First-principles data

Compound, Symmetry, System, Theory, Remark, Result
Ta4Nb3, P6/mmm, -, PET-OMAD-S (machine-learned potential), -, bulk modulus 172 GPa
Cl4 Ga1 Se1 Ta1, #5, -2% uniaxial strain along [100], r2SCAN+rVV10, -, lowest optical phonon at the zone centre (negative if imaginary) -26.74 cm⁻¹
Mg3 Se2 Te1, #44, -, rMGGAC, -, hole mass (harmonic mean over directions) 0.794 m_e
Al1 Ir1 Li2 O4, #10, -, DFT (PBEsol), doubtful, hole mass (harmonic mean over directions) 3.806 m_e
wurtzite BeS, -, at 3 GPa, DFT (r2SCAN), -, volume 14.1 Å³/atom
C1 Cu1 N1, #183, -, r2SCAN+D3(BJ), doubtful: it relaxed to a cell whose proportions differ from the given one's by over 8%, lowest optical phonon at the zone centre (negative if imaginary) 199.3 cm⁻¹
Au1 Cs3 Rb2 Sb2, #166, -, SevenNet-0+D3(BJ) (machine-learned potential), without LO-TO splitting, highest zone-center phonon frequency 161 cm-1
Ru2 Sc3 Tl1, #123, -, PBEsol+DMFT, -, largest lasting moment of a d shell in the paramagnet 0.063 μB; largest instantaneous moment of a d shell 1.445 μB; mass enhancement of the quasiparticles 1.051
Ba1 La2 Mg3, #123, -, hybrid DFT (HSE06), without LO-TO splitting, highest zone-center phonon frequency 194 cm-1
C1 Ge1 Pt2 Ti2, #160, -, DFT (PBEsol), without LO-TO splitting, highest zone-center phonon frequency 349 cm-1
As2 K3 Na6 P1, #71, -1.5% biaxial strain in the (010) plane, DFT (PBEsol), -, theoretical band gap 0.72 eV
Al1 O1 Sc3, #221, on the lattice of Sc3GaO, DFT (PBEsol), -, "density of states within about 0.2 eV of the Fermi level 0.605 states/eV per atom; Drude plasma energy (mean over directions) 3.772 eV; resistivity times mean free path, ρλ (mean over directions) 13.26 10⁻¹⁶ Ω m²"